Task: estimate the r2SCAN result for Mg3ZrIn4 [I4/mmm].
Answer: interband ε2 (0.5 eV) 78, interband ε2 (0.75 eV) 56, interband ε2 (1 eV) 40, interband ε2 (1.25 eV) 39, interband ε2 (1.5 eV) 37 and interband ε2 (2 eV) 31

Q: What does r2SCAN give for WRh2Pt [Ama2]?
A: The interband ε2 (0.5 eV) is 87, the interband ε2 (0.75 eV) is 49, the interband ε2 (1 eV) is 44, the interband ε2 (1.25 eV) is 36, the interband ε2 (1.5 eV) is 41 and the interband ε2 (2 eV) is 42.

Q: What does r2SCAN give for La2RhCu3Ge4 [P-4m2]?
A: The interband ε2 (0.5 eV) is 79, the interband ε2 (0.75 eV) is 38, the interband ε2 (1 eV) is 27, the interband ε2 (1.25 eV) is 24, the interband ε2 (1.5 eV) is 20 and the interband ε2 (2 eV) is 17.

Q: What does r2SCAN give for Mg8Zn2In [C2/m]?
A: The interband ε2 (0.5 eV) is 149, the interband ε2 (0.75 eV) is 86, the interband ε2 (1 eV) is 58, the interband ε2 (1.25 eV) is 46, the interband ε2 (1.5 eV) is 38 and the interband ε2 (2 eV) is 18.

Q: What does r2SCAN give for CoGa2Al [Cmcm]?
A: The interband ε2 (3 eV) is 28 and the interband ε2 (5 eV) is 12.

Q: What does r2SCAN give for CaYNi4Si4 [P4/mmm]?
A: The interband ε2 (0.5 eV) is 66, the interband ε2 (0.75 eV) is 44, the interband ε2 (1 eV) is 28, the interband ε2 (1.25 eV) is 16, the interband ε2 (1.5 eV) is 12 and the interband ε2 (2 eV) is 8.4.

Q: What does r2SCAN give for Ir2VGa [I4/mmm]?
A: The interband ε2 (3 eV) is 32 and the interband ε2 (5 eV) is 9.8.

Task: estimate the r2SCAN result for PtZn3 [Pmmn].
Answer: interband ε2 (3 eV) 12 and interband ε2 (5 eV) 7.0

Task: estimate the r2SCAN result for Ba2Au3AlSn4 [P-4m2].
Answer: interband ε2 (3 eV) 14 and interband ε2 (5 eV) 6.1

Task: estimate the r2SCAN result for MgPdAs [P4/nmm].
Answer: interband ε2 (0.5 eV) 28, interband ε2 (0.75 eV) 27, interband ε2 (1 eV) 20, interband ε2 (1.25 eV) 14, interband ε2 (1.5 eV) 7.7 and interband ε2 (2 eV) 3.3

Task: estimate the r2SCAN result for La12YAl3 [P4/mmm].
Answer: interband ε2 (0.5 eV) 89, interband ε2 (0.75 eV) 63, interband ε2 (1 eV) 50, interband ε2 (1.25 eV) 45, interband ε2 (1.5 eV) 36 and interband ε2 (2 eV) 25

Task: estimate the r2SCAN result for Fe3NiAl4 [P4/mmm].
Answer: interband ε2 (3 eV) 15 and interband ε2 (5 eV) 11